Computed values

compound, space group, theory, result
HfTcN, P4/nmm, DFT (LDA), 1/α at 30.4 nm (TDDFT) 6.5 nm; 1/α at 58.4 nm (TDDFT) 6.1 nm; 30.4 nm reflectivity calculated with time-dependent DFT 3.57 %; 58.4 nm reflectivity calculated with time-dependent DFT 21.1 %
Cs2CaSnO4, #29, DFT (r2SCAN), crystal density 4.57 g/cc; decomposition energy (negative if stable) 53 meV/atom; atomisation energy per atom 4.32 eV per atom